Simulation summary

- diamond cubic elemental silicon (space group Fd-3m, cubic), N-N pair (N_i–N_i), charge 0, C2h symmetry: PBEsol at r2SCAN's lattice mean distance from N to 3 Si neighbours (for the other of the defect's two N, 64-site cell, one k-point) 1.747 Å, mean distance from N to 3 Si neighbours (for one of the defect's two N, 64-site cell, one k-point) 1.747 Å